formula & space group & system & method & result & experimental value \\
\hline
Ra$_{4}$TiAs$_{4}$ & P-43n & - & HSE06 & calculated band gap E$_{g}$ 1.62 eV & - \\
Sc$_{4}$SiS$_{2}$ & Cmcm & - & r2SCAN+rVV10 & elastic shear modulus 53 GPa; elastic modulus 134 GPa & - \\
CuAu-ordered Ga$_{2}$AsP & P-4m2 & - & the study of doping limits (r2SCAN, against HSE06's band edges) & n-type dopability limit below the conduction-band minimum (CBM) -0.07 eV; p-type pinning energy relative to the VBM -0.77 eV & - \\
nickel orthovanadate & Cmce & - & r2SCAN+U & ΔE$_{f}$ -1.90 eV/atom & - \\
liberite (lithium beryllium silicate) & - & - & HSE06 & net magnetic moment μ 0.00 μ_B/atom & - \\
ScInS3 & Cmc21 & - & r2SCAN & compression modulus 29 GPa & - \\
BaFe$_{2}$(PO$_{4}$)$_{2}$ & P2$_{1}$/c & - & r2SCAN+U & O vacancy formation energy E$_{vac}$ at the surface 4.61 eV & - \\
LaIn$_{5}$ & Cmmm & - & r2SCAN+rVV10 & net magnetic moment μ 0.00 μ_B/atom & - \\
Pd$_{4}$Cu$_{5}$Al & P-1 & - & r2SCAN+rVV10 & compression modulus 179 GPa & - \\
Zr$_{8}$O$_{7}$Se$_{9}$ & R3 & spin polarization neglected & r2SCANh & calculated smallest direct gap 2.34 eV; density 6.11 g cm⁻³ & - \\
K$_{3}$SbSeS$_{3}$ & R3c & (11-20) face & r2SCAN & IP 4.30 eV & - \\
MgAl$_{6}$O$_{10}$ & Cm & Fe$_{\mathrm{i}}$ & r2SCAN & relaxation volume Ω$_{rel}$ of an interstitial iron atom 13.3 Å³; Δμ$_{tot}$ of the cell upon incorporation of a single Fe atom 3.01 μB & - \\
Ac$_{2}$Ge$_{2}$Te & R-3m & neutral V$_{\mathrm{Te}}$, Te-rich limit & r2SCAN+rVV10 & defect formation energy 4.38 eV & - \\
Y$_{2}$Mo$_{3}$Ge$_{4}$ & Pnma & - & r2SCAN & density 7.87 g cm⁻³; ΔE vs. competing phases -41 meV/atom; cohesion energy 5.09 eV/atom; DOS at the Fermi level 0.30 per eV per atom & - \\
body-centered cubic silver phosphate & - & - & r2SCAN & ΔE$_{f}$ -1.22 eV/atom & formation enthalpy = -990 kJ/mol, or -1.28 eV/atom (cubic, 298 K) \\
Ag$_{2}$HgSiTe$_{4}$ & I-42m & start: r²SCAN & G₀W₀@r2SCAN & minimum over k of E$_{c}$(k) − E$_{v}$(k) in r2SCAN-based G0W0 0.79 eV; difference between the direct and fundamental band gaps (G0W0 from r2SCAN) 0.00 eV & - \\